r²SCAN+rVV10 predicts that Ba6Te3SeI2 (space group C2/m) has a Ba 5p PDOS per atom integrated over occupied states of 6.0, a DOS-weighted average of E − EF over occupied Ba 5p states of -15.00 eV, a Te 5s PDOS per atom integrated over occupied states of 1.8, a DOS-weighted average of E − EF over occupied Te 5s states of -11.76 eV, a Te 5p PDOS per atom integrated over occupied states of 5.4 and a DOS-weighted average of E − EF over occupied Te 5p states of -3.49 eV.
r²SCAN+rVV10 predicts that C10H10Cl2 (space group P21) has a C 2p PDOS per atom integrated over occupied states of 3.1, a H 1s PDOS per atom integrated over occupied states of 0.7, a centre of gravity of the occupied H 1s states with respect to the top of the valence band of -5.06 eV, a Cl 3p PDOS per atom integrated over occupied states of 5.2 and a centre of gravity of the occupied Cl 3p states with respect to the top of the valence band of -2.44 eV.
r²SCAN+rVV10 predicts that cubic Te (space group #221) has a Te 5s PDOS per atom integrated over occupied states of 1.9, a DOS-weighted average of E − EF over occupied Te 5s states of -11.63 eV, a Te 5p PDOS per atom integrated over occupied states of 4.0 and a DOS-weighted average of E − EF over occupied Te 5p states of -3.41 eV.
r²SCAN+rVV10 predicts that trigonal BaSc2P2 (space group #164) has a maximum ρλ over the transport axes of 49.3 ×10⁻¹⁶ Ω m².